* Cl loss from SiCl3OCH(CH2N(CH3)2)(CH3)* to give SiCl2OCH(CH2N(CH3)2)(CH3)* + Cl* on the Ni/Si-terminated (111) facet of NiSi: rev-vdW-DF2 (remark: this method missed its lab check; it probably has a faster way to split) activation barrier from the adsorbed reactant 0.96 eV, energy of the transition state relative to the gas-phase reactant -0.53 eV
* amorphous InGaZnO4, O atom (bonded to 1 In, 1 Ga and 1 Zn; to 1 In, 1 Ga and 2 Zn without the defect; 2.64 Å from the defect) at an O vacancy (charge +2; the missing O was bonded to 2 Ga and 1 Zn; nearest metals Ga at 2.1 Å, Zn at 2.2 Å, Ga at 2.6 Å, Zn at 3.0 Å and In at 3.2 Å): r²SCAN (remark: not checked against measurements; a learned potential made the glass; without the cell's charged background, about 0.2 eV higher per unit of positive charge; with the core hole its sign may differ) initial-state O 1s binding-energy shift (relative to its element's mean in the defect-free film) 0.19 eV, initial-state O 1s binding-energy shift (relative to the same atom without the defect) 0.28 eV